Computed values

| formula | space group | system | functional | remark | change in rigid work of separation per Nb atom relative to the pure crystal [eV] | σ_max of the rigid traction–separation curve (estimated at the r²SCAN peak position) [GPa] | relative change in cohesive strength vs. the pure crystal (estimated at the r2SCAN peak-stress separation) [%] |
|---|---|---|---|---|---|---|---|
| CoSi2 | Fm-3m | cleavage through a sheet of Nb on Co sites in the (111) plane, fluorite-type structure, 2.05 Nb per nm² or 1 per 4 primitive cells of the plane, neutral cell, cut between atomic planes 1.53 Å apart, with Si outermost on both sides | PBEsol on rescaled r2SCAN geometries | not checked against measurements | -0.39 | 28.1 | -3.5 |